DFT results

According to MS0, Zr2Nb2Fe4As3P (Pm) has a calculated band gap of 0.00 eV.
According to r²SCAN, Nb4W5 (I4/mmm) has a lattice constant a of 9.676 Å, a lattice constant c of 3.208 Å, a density of 14.27 g/cm³, a mean distance to the nearest neighbour of 2.760 Å and a mean distance from Nb to its 14 nearest neighbours of 2.987 Å.
According to r²SCAN, a neutral Mg interstitial in MgGeNb2O8 (Cm) (36-atom cell, from the pure elements) has a formation energy of -0.24 eV.
According to r²SCAN, the neutral Y vacancy (V_Y) (site 2 of 2) in La3Y2LuO9 (P3m1, No. 156) (supercell of 45 atoms) has a mean outward shift of the defect site's first shell of neighbours of 0.291 Å and a largest shift of a host atom of 0.803 Å.
At the HSE06 level, a HfTi4C5(110) slab (C2/m, No. 12) (8.8 Å thick) (remark: doubtful: it includes the strain energy of another functional's geometry) shows a surface energy of 3.76 J/m².
According to LDA, the neutral Y vacancy (V_Y) (next to 2 Sn, 6 Y and 6 Zn) in Y6Zn5Sn (Immm, No. 71) (relative to the pure elements, supercell of 24 atoms) (remark: doubtful: it includes the strain energy of another functional's geometry) has a formation energy of 2.55 eV.
According to PBEsol, a ZnVO3(001) slab (Pnma, No. 62) (5.0 Å thick) has a surface energy of 1.13 J/m².
According to WC, Ta2O5 (tantalum pentoxide) (Cmmm, No. 65) has a calculated widest gap near the Fermi level of 2.001 eV and a calculated gap between filled and empty levels of 2.001 eV. Experiment gives Ta2O5 (phase not stated) a band gap of 4.0 eV (n-type).
At the HSE06 level, the neutral Nb vacancy (V_Nb) (8-fold site) in Nb6WZn (I4/mmm, No. 139) (supercell of 32 atoms) shows a density of states within about 0.4 eV of the Fermi level of 0.831 states/eV per atom.
According to HSE06, a PtAu3(110) slab (Pmmm, No. 47) (4.6 Å thick) (remark: doubtful) has a work function of 5.58 eV.
At the r²SCAN level, a Ti4N3(11-20) slab (R-3m, No. 166) (4.5 Å thick) shows a mean distance to the nearest neighbour of 1.963 Å, a distance between the film's outermost nuclei of 2.961 Å and a shortest distance between two atoms of 1.870 Å.
At the HSE06 level, a neutral native N interstitial (N_i) in Hf2N (dihafnium nitride) (Pnnm, No. 58) (supercell of 24 atoms) shows a density of states within about 0.4 eV of the Fermi level of 0.298 states/eV per atom.
At the r²SCAN level, a neutral native P interstitial (P_i) in Ga5AlP2As4 (P3m1, No. 156) (supercell of 36 atoms) shows a largest shift of a host atom of 1.357 Å.
According to r2SCAN+D3(BJ), AlAsSe3 (C2/m, No. 12) has a calculated widest gap near the Fermi level of 1.059 eV and a calculated gap between filled and empty levels of 1.059 eV.
According to LDA, a BaMgZn2Ga2(11-20) slab (P-3m1, No. 164) (8.8 Å thick) has a density of states within about 0.2 eV of the Fermi level of 0.523 states/eV per atom.
According to r²SCAN, Ca4FeNi2C5 (C2/m, No. 12) (remark: not the ground state) has a calculated band gap of 0.00 eV.
At the HSE06 level, Rh5PtAl6 (Cmmm, No. 65) shows a density of states within about 0.4 eV of the Fermi level of 0.231 states/eV per atom.
At the r²SCAN level, Sn incorporated on the Sb sublattice (Sn_Sb) in Ti10Al3Sb3 (P-62m, No. 189) (1/6 substitution) shows a lattice constant a of 7.870 Å, a lattice constant c of 5.310 Å, a mean distance from the doped site to its 11 nearest neighbours of 2.868 Å and a change in volume per atom of 0.182 %.
According to r²SCAN, In substituting for Au (site 2 of 3) in Ba2Au4Ga3Sn (C222) (1 in 12) has a substitution energy of 0.38 eV.
According to r²SCAN, MnPtF6 (R-3, No. 148) (remark: not the ground state) has a formation energy of -2.11 eV per atom.
According to PBEsol, CaCoCuGe2 (I-4m2) has a lattice constant a of 4.023 Å and a lattice constant c of 10.09 Å.
According to LDA, Ca5MgS6 (C2/m) has a hole mass (harmonic mean over directions) of 0.475 m_e.
At the HSE06+D3 level, PtS2 (platinum disulfide) (C2/m, No. 12) shows a calculated band gap of 1.60 eV. Experimentally, PtS2 (P-3m1) has a band gap of 0.95 eV.
At the vdW-DF2 level, RuIr3Co (C2/m) shows a magnetic moment of 0.35 μB per atom.